DFT results

F on O's site next to Mg on Si's site in alpha-quartz SiO2 in P3221 (charge 0, spin 1/2, about C1 symmetry, nucleus: O with 1 Si at 1.57 Å and 1 Mg at 1.82 Å, 2.97 Å from the atom with the most spin) was studied in DD-PBE0 on HSE06 geometries (remark: HSE06, which gave the structure, may spread the hole too far), where its isotropic ¹⁷O hyperfine coupling a equals -3.31 MHz, its axial ¹⁷O hyperfine coupling b (A∥ = a + 2b) equals -1.93 MHz, its quadrupole coupling eQVzz/h of ¹⁷O equals -2.77 MHz and its net spin on the atom (in its Voronoi cell) equals 0.010 electrons.